Simulation summary

When MoI4 on CH3-precovered Mo(110) (7.1 CH3/nm²) (in-plane cell area 1.12 nm²) is calculated with rev-vdW-DF2 (remark: the layer rearranges into a higher form than its reference, and a lower one may exist; an adsorbed state may be short-lived), the d_min(Mo_ads-Mo_surf) is 2.61 Å, the d_min(I–Mo), adsorbate I to surface Mo is 2.84 Å and the longest Mo-I bond length in the adsorbate is 2.90 Å.